Simulation summary

rev-vdW-DF2 run on pseudomorphic Pb on Mo(100) (remark: the same calculation in r2SCAN+rVV10 missed its lab check on wetting; the program warned about an electronic state) finished: energy released per atom on forming the first monolayer from free gas-phase atoms (positive if exothermic) = 4.24 eV
DFT (PBEsol) run on pseudomorphic V film on Al(111) (remark: the same calculation in r2SCAN+rVV10 missed its lab check on wetting; the program warned about an electronic state) finished: energy released per atom on forming the first monolayer from free gas-phase atoms (positive if exothermic) = 4.93 eV
rev-vdW-DF2 run on pseudomorphic V film on Zn(0001) (remark: the same calculation in r2SCAN+rVV10 missed its lab check on wetting; the program warned about an electronic state) finished: energy released per atom on forming the first monolayer from free gas-phase atoms (positive if exothermic) = 4.40 eV
rev-vdW-DF2 run on pseudomorphic Pt film on W(110) (remark: the same calculation in r2SCAN+rVV10 missed its lab check on wetting; the program warned about an electronic state) finished: energy released per atom on forming the first monolayer from free gas-phase atoms (positive if exothermic) = 6.93 eV
r2SCAN+rVV10 run on pseudomorphic Pd on Mo(100) (remark: this method missed its lab check on wetting; the slab's magnetism may be an artefact) finished: energy released per atom on forming the first monolayer from free gas-phase atoms (positive if exothermic) = 5.23 eV, burial energy per atom of the first monolayer, below the substrate's top layer = 1.97 eV
r2SCAN+rVV10 run on pseudomorphic Pd film on Ru(0001) (remark: this method missed its lab check on wetting) finished: energy released per atom on forming the first monolayer from free gas-phase atoms (positive if exothermic) = 4.91 eV, burial energy per atom of the first monolayer, below the substrate's top layer = 1.02 eV
r2SCAN+rVV10 run on pseudomorphic Pd on Pt(110) (remark: this method missed its lab check on wetting; the slab's magnetism may be an artefact) finished: energy released per atom on forming the first monolayer from free gas-phase atoms (positive if exothermic) = 4.73 eV
DFT (PBEsol) run on pseudomorphic Pt on Ag(110) (remark: the same calculation in r2SCAN+rVV10 missed its lab check on wetting; the program warned about an electronic state) finished: energy released per atom on forming the first monolayer from free gas-phase atoms (positive if exothermic) = 5.63 eV
rev-vdW-DF2 run on pseudomorphic Pb film on Mg(0001) (remark: the same calculation in r2SCAN+rVV10 missed its lab check on wetting; the program warned about an electronic state) finished: energy released per atom on forming the first monolayer from free gas-phase atoms (positive if exothermic) = 3.13 eV
r2SCAN+rVV10 run on epitaxial Pd film lattice-matched in plane to the bare TiC(100) substrate (remark: this method missed its lab check on wetting) finished: energy released per atom on forming the first monolayer from free gas-phase atoms (positive if exothermic) = 4.22 eV
rev-vdW-DF2 run on pseudomorphic Ni film on Al(111) (remark: the same calculation in r2SCAN+rVV10 missed its lab check on wetting; the program warned about an electronic state) finished: energy released per atom on forming the first monolayer from free gas-phase atoms (positive if exothermic) = 4.76 eV
r2SCAN+rVV10 run on pseudomorphic Pd film on Al(100) (remark: this method missed its lab check on wetting) finished: energy released per atom on forming the first monolayer from free gas-phase atoms (positive if exothermic) = 5.45 eV, burial energy per atom of the first monolayer, below the substrate's top layer = -0.38 eV